C<sub>7</sub>H<sub>12</sub>N<sub>12</sub>O<sub>4</sub>S (space group No. 2) by r2SCAN+rVV10 -> field gradient Vzz (S) -21.3 ×10²¹ V/m², field gradient's asymmetry (S) 0.47, quadrupole coupling size (S) 35.8 MHz, highest NQR line (S) 18.5 MHz
CdHf(BO<sub>3</sub>)<sub>2</sub> (space group No. 148) by r2SCAN -> field gradient Vzz (Cd) -2.41 ×10²¹ V/m², field gradient's asymmetry (Cd) 0.00, field gradient Vzz (Hf) -7.67 ×10²¹ V/m², field gradient's asymmetry (Hf) 0.00, quadrupole coupling size (Hf) 625 MHz, highest NQR line (Hf) 134 MHz
CaRu<sub>2</sub>SiC (space group No. 63) by r2SCAN -> field gradient Vzz (Ca) -0.53 ×10²¹ V/m², field gradient's asymmetry (Ca) 0.19, quadrupole coupling size (Ca) 0.521 MHz, highest NQR line (Ca) 0.111 MHz, field gradient Vzz (Ru) -9.54 ×10²¹ V/m², field gradient's asymmetry (Ru) 0.67
C<sub>8</sub>H<sub>18</sub>ClLiN<sub>2</sub>O<sub>4</sub> (space group No. 43) by r2SCAN+rVV10 -> field gradient Vzz (Li) 0.078 ×10²¹ V/m², field gradient's asymmetry (Li) 0.46, quadrupole coupling size (Li) 0.075 MHz, highest NQR line (Li) 0.039 MHz, field gradient Vzz (N) -3.41 ×10²¹ V/m², field gradient's asymmetry (N) 0.03
InGeMoO<sub>6</sub> (space group No. 102) by r2SCAN+U -> field gradient Vzz (In) -7.35 ×10²¹ V/m², field gradient's asymmetry (In) 0.94, quadrupole coupling size (In) 137 MHz, highest NQR line (In) 21.1 MHz, field gradient Vzz (Ge) -4.92 ×10²¹ V/m², field gradient's asymmetry (Ge) 0.70
Ca<sub>2</sub>InGa<sub>2</sub> (space group No. 12) by r2SCAN -> field gradient Vzz (In) 5.12 ×10²¹ V/m², field gradient's asymmetry (In) 0.76, quadrupole coupling size (In) 95.5 MHz, highest NQR line (In) 15.1 MHz
BaGaSbS4 (space group P21/m) by r2SCAN+rVV10 -> field gradient Vzz (Ba) 5.85 ×10²¹ V/m², field gradient's asymmetry (Ba) 0.77, quadrupole coupling size (Ba) 33.4 MHz, highest NQR line (Ba) 18.2 MHz, field gradient Vzz (Ga) -4.87 ×10²¹ V/m², field gradient's asymmetry (Ga) 0.13
Ti<sub>6</sub>MoPd (space group No. 139) by r2SCAN -> field gradient Vzz (Mo) -7.85 ×10²¹ V/m², field gradient's asymmetry (Mo) 0.00, quadrupole coupling size (Mo) 4.18 MHz, highest NQR line (Mo) 1.25 MHz, field gradient Vzz (Pd) 2.42 ×10²¹ V/m², field gradient's asymmetry (Pd) 0.00
Sr2GeF8 (space group C2/m) by r2SCAN -> field gradient Vzz (Sr) 7.99 ×10²¹ V/m², field gradient's asymmetry (Sr) 0.27, quadrupole coupling size (Sr) 58.9 MHz, highest NQR line (Sr) 9.76 MHz, field gradient Vzz (Ge) -6.12 ×10²¹ V/m², field gradient's asymmetry (Ge) 0.22
GaZr<sub>5</sub>S<sub>8</sub> (space group No. 12) by r2SCAN -> field gradient Vzz (Ga) -4.19 ×10²¹ V/m², field gradient's asymmetry (Ga) 0.29, quadrupole coupling size (Ga) 17.3 MHz, highest NQR line (Ga) 8.78 MHz
YNpAs2 (space group P4/mmm) by r2SCAN -> field gradient Vzz (Y) -0.19 ×10²¹ V/m², field gradient's asymmetry (Y) 0.61
LaCuGa (space group No. 12) by r2SCAN -> field gradient Vzz (La) 6.52 ×10²¹ V/m², field gradient's asymmetry (La) 0.18, quadrupole coupling size (La) 32.5 MHz, highest NQR line (La) 6.94 MHz, field gradient Vzz (Cu) 4.86 ×10²¹ V/m², field gradient's asymmetry (Cu) 0.24